First-principles data

According to r2SCAN on r2SCAN+rVV10 geometries, a surface Hf atom (bonded to 6 O, and to O of the adsorbate; 2.3 Å below the adsorbate-free surface's top heavy atom; one of 2 alike) beside intact adsorbed acetone on amorphous HfO2 with 6.7 OH per nm² (coverage 0.84 per nm²) (remark: one small patch, and a learned potential made the glass; a bond of the surface opens) has an initial-state Bader charge of Hf (no core hole) of 2.67 e, a Bader atomic charge q(Hf) in the core-hole final state, hole charge counted of 2.82 e and a highest minus lowest initial-state Hf 4f7/2 core-level shift (CLS) among like atoms of 0.28 eV.